Simulation summary

| compound | theory | remark | hopping rate per path for step descent at 25 °C [s⁻¹] | hopping rate per path for step descent at 100 °C [s⁻¹] | hopping rate per path for step descent at 250 °C [s⁻¹] | hopping rate per path for step descent at 400 °C [s⁻¹] |
|---|---|---|---|---|---|---|
| single Co atom adsorbed at an A-type, square-microfaceted step of Rh(111) | transition-state theory on PBEsol | the same calculation in r2SCAN+rVV10 missed its lab check on barriers | 310 | 31000 | 6.1e+06 | 1.1e+08 |
| a single W adatom at an A step (with a square microfacet) of Re(0001) | transition-state theory on r2SCAN+rVV10 | this method missed its lab check on barriers | 8.3e-13 | 7.2e-08 | 0.030 | 40 |